First-principles data

We ran HLE17 on Sr₂ZnSn₂OS₆ (P4̄2₁m) (based on the r2SCAN crystal structure) and found that its theoretical smallest valence-to-conduction band separation at the same k-point is 2.50 eV. As measured, it has a band gap of 3.52 eV (tetragonal).
We ran optB86b-vdW on K₂S (dipotassium sulfide) (Fm3̄m) and found that its unit cell dimension a is 7.353 angstrom. Experimentally, K2S (Fm-3m) has a = 7.406 Å (anti-fluorite, 298 K).